* orthorhombic CoRhAs₂ in Pmn2₁: HSE06 density of states within about 0.2 eV of the Fermi energy 0.323 states/eV per atom, relative total energy (P21/m phase taken as zero) 29.61 meV/atom
* hexagonal ZrS in P6₃/mmc: LDA density of states within about 0.2 eV of the Fermi energy 0.390 states/eV per atom, mean magnitude of the group velocity on the Fermi surface 4.030 10⁵ m/s, relative total energy (P4/nmm phase taken as zero) -131.6 meV/atom
* rhombohedral MgIn₂SiO₆ in R3̄, using the MgY₂SiO₆ cell parameters: r2SCAN mean distance to the closest neighbouring atom 1.892 angstrom, In-site bond length averaged over the 3 nearest neighbours 2.105 angstrom
* In5GaP4Sb2 in Pmm2, +0.8% biaxial strain in the (010) plane: r2SCAN longest P–neighbour distance in the first coordination sphere 2.596 angstrom, (010) out-of-plane strain -0.505 %